First-principles data

1. monoclinic intermetallic ReAu3Cu in C2/c, -3% biaxial strain in the (100) plane: MACE-MPA-0 (machine-learned potential) (remark: doubtful: the cells may differ in a second way, such as a distortion that only some of them made, so their differences needn't come from the stated change) atomic volume 16.1 Å³/atom
2. hexagonal MnNiSi (manganese nickel silicide) in P6_3/mmc, at 6 GPa: r2SCAN calculated band gap 0.00 eV
3. cubic intermetallic TiIrCu4 in F-43m, +1.2% biaxial strain in the (001) plane: HSE06 calculated band gap 0.00 eV
4. hexagonal Ba2PdNiSb2 (barium palladium nickel antimonide) in P-6m2, -1.2% biaxial strain in the (0001) plane: HSE06 calculated band gap 0.00 eV
5. rhombohedral Ca4As2BrI in R-3m: r2SCAN atomic volume 29.8 Å³/atom
6. cubic SnZn6SiNF in F-43m: PBEsol ΔHf 0.16 eV per atom
7. Hg2Mn6S7Se in P3m1: r2SCAN (remark: not the ground state) magnetic moment 1.88 μB/atom
8. cubic Zn3CuO (zinc copper oxide) in Pm-3m, on the lattice of Ni3CuO: HSE06 density of states within about 0.2 eV of the Fermi energy 0.129 states/eV per atom
9. tetragonal intermetallic LiTaPt2 in P4/mmm: MACE-MPA-0 (machine-learned potential) atomic volume 15.0 Å³/atom
10. VIr4Pd3 in I4/mmm: HSEsol atomic volume 13.7 Å³/atom
11. BaCu2Se2 in Pnma, +1.2% biaxial strain in the (001) plane: MACE-MPA-0 (machine-learned potential) strain energy 1.702 meV per atom, mean in-plane stress (negative in compression) 0.984 GPa
12. tetragonal intermetallic TiNi in P4/nmm: MS0 density of states within about 0.2 eV of the Fermi energy 1.230 states/eV per atom, average Fermi velocity 2.255 10⁵ m/s
13. orthorhombic Sc4SiPS2 in Fmmm: PBEsol atomic volume 18.0 Å³/atom
14. monoclinic C2H4O2SSe in Pc: DD-PBE0 calculated minimum direct energy gap 6.241 eV
15. Mg3In2P4 in C2/c, at 6 GPa: PBE0 calculated minimum direct energy gap 2.493 eV
16. monoclinic intermetallic Ni4Co2AuIn3 in Pm: vdW-DF-cx density of states within about 0.2 eV of the Fermi energy 1.133 states/eV per atom, electron spin polarization in an energy window around EF -55.37 %, highest spin moment of any atom 1.774 μB